DFT results

Ag6AuSn in P-6m2 / r²SCAN / average Bader volume per Ag atom 17.3 Å3 / average Bader volume per Au atom 20.6 Å3 / average Bader volume per Sn atom 19.9 Å3
orthorhombic TiScMgS4 in #74 / r²SCAN / dNN(Mg–S) 2.42 Å / dNN(Ti–S) 2.50 Å / dNN(Sc–S) 2.57 Å
LaYRu4 in R3m / r²SCAN / Ru 4d orbital occupancy per atom 7.2 / EF-referenced center of mass of the occupied Ru 4d partial DOS -2.21 eV
orthorhombic MnRbFr2O4 in #44 / HSE / calculated energy gap 3.4 eV
CaAg4Zn2 in I4/mmm / r²SCAN / real part ε1 of the complex permittivity for 633 nm light -17 / dielectric loss factor ε″ at 633 nm wavelength 11
tetragonal ZnNi6Co in #123 / r²SCAN / real part ε1 of the complex permittivity for 633 nm light -13 / dielectric loss factor ε″ at 633 nm wavelength 23
triclinic C20H16Cl4 in #2 / r2SCAN+rVV10 / E above hull 162 meV per atom / cohesive energy (E_coh) 4.98 eV/atom / density 1.66 g/cm³
Y2Ti2O5Te2 in I4/mmm / r2SCAN+rVV10 / average Bader volume per Y atom 13.5 Å3 / average Bader volume per Ti atom 7.6 Å3 / average Bader volume per O atom 14.9 Å3 / average Bader volume per Te atom 38.6 Å3
Ag3F in P21/m / r²SCAN / 11 component of the elastic stiffness tensor in Voigt notation 132 GPa / 12 component of the elastic stiffness tensor in Voigt notation 67.8 GPa / 13 component of the elastic stiffness tensor in Voigt notation 87.3 GPa / 22 component of the elastic stiffness tensor in Voigt notation 127 GPa / 23 component of the elastic stiffness tensor in Voigt notation 77.0 GPa / 33 component of the elastic stiffness tensor in Voigt notation 111 GPa
monoclinic Ce5B2N6 in #12 / r²SCAN / dNN(B–N) 1.48 Å / dNN(Ce–N) 2.38 Å
orthorhombic SrBa2Li4P4 in #71 / r²SCAN / Ba NQCC (absolute value) 26.6 MHz / highest ν_NQR(Ba) 14.2 MHz / EFG tensor eigenvalue Vzz for Sr -5.97 ×10²¹ V/m² / Sr-site field-gradient asymmetry parameter 0.75 / Sr NQCC (absolute value) 44.0 MHz / highest ν_NQR(Sr) 7.00 MHz
hexagonal InCa3N3 in #176 / r²SCAN / average Bader volume per Ca atom 13.4 Å3 / average Bader volume per In atom 19.9 Å3 / average Bader volume per N atom 20.1 Å3